[HSE06 on r2SCAN geometries] amorphous InGaZnO4 (cooled at 3 K/ps), In atom (neighbours O at 2.08, 2.10, 2.11, 2.13 and 2.32 Å; nearest metal Ga at 3.14 Å; 3.81 Å from the defect) at an O vacancy (charge +1; the missing O was bonded to 1 In, 1 Ga and 2 Zn; nearest metals Ga at 1.6 Å, In at 2.1 Å, Zn at 2.5 Å, Zn at 2.5 Å and Zn at 3.7 Å) (remark: a learned potential made the glass; this form is never the stable one in HSE06): integrated s spin density within the atom's PAW sphere = 0.004 electrons, p component of the local spin magnetization in the PAW sphere = 0.001 electrons, d-orbital spin population in the atom's PAW sphere = 0.000 electrons